Simulation summary

MS-PBEl gives monoclinic Sb2AsS2 (space group C2/m) an electronic DOS in a window of about ±0.4 eV centered on the Fermi energy of 0.026 states/eV per atom.
PBEsol gives Ge substituting for Al (next to 9 Al and 3 Mn) in Mn5Al8 (space group R3m) (1 in 16) an electronic DOS in a window of about ±0.4 eV centered on the Fermi energy of 0.659 states/eV per atom, a spin polarisation near the Fermi level of -12.67 %, a net spin magnetisation per cell of 2.592 μB and a maximum spin magnetic moment on a single atom of 1.100 μB.
r2SCAN predicts that a neutral Ti vacancy in TiWCoPt (space group Pmmm) (32-atom cell) has an electronic DOS in a window of about ±0.4 eV centered on the Fermi energy of 0.880 states/eV per atom.
r2SCAN predicts that V_Ti× in trigonal Ti6N (space group P-31m) (28-atom cell) has an electronic DOS in a window of about ±0.4 eV centered on the Fermi energy of 0.915 states/eV per atom.
HISS predicts that monoclinic Hf8C4N3 (space group C2/m) has an electronic DOS in a window of about ±0.4 eV centered on the Fermi energy of 0.189 states/eV per atom.
r2SCAN+SOC gives tetragonal PtLaBN (space group P4/nmm) an electronic DOS in a window of about ±0.4 eV centered on the Fermi energy of 0.281 states/eV per atom.
HSE06 predicts that Rh_Al in hexagonal AlB2 (space group P6/mmm) (1 in 18) has an electronic DOS in a window of about ±0.4 eV centered on the Fermi energy of 0.118 states/eV per atom.
rVV10 gives Ta substituting for Os in Li2OsCl6 (space group R-3) (1 in 4) an electronic DOS in a window of about ±0.4 eV centered on the Fermi energy of 0.374 states/eV per atom, a spin polarisation near the Fermi level of -81.50 %, a net spin magnetisation per cell of 5 μB and a maximum spin magnetic moment on a single atom of 1.102 μB.
r2SCAN gives V_Al× in rhombohedral Al2CuCo2 (space group R-3m) (35-atom cell) an electronic DOS in a window of about ±0.4 eV centered on the Fermi energy of 0.616 states/eV per atom, a spin polarisation near the Fermi level of -41.30 %, a net spin magnetisation per cell of 20.93 μB and a maximum spin magnetic moment on a single atom of 1.726 μB.
HSE06 gives Pt substituting for Ir in RuIrNi2Al4 (space group R-3m) (1 in 4) an electronic DOS in a window of about ±0.4 eV centered on the Fermi energy of 0.385 states/eV per atom.
LDA gives SrNi2Al9 (space group P6/mmm) an electronic DOS in a window of about ±0.4 eV centered on the Fermi energy of 0.349 states/eV per atom.
HSE06 predicts that Ti_Mo in tetragonal Mo2MgSi2 (space group P4/mbm) (1 in 12) has an electronic DOS in a window of about ±0.4 eV centered on the Fermi energy of 0.127 states/eV per atom.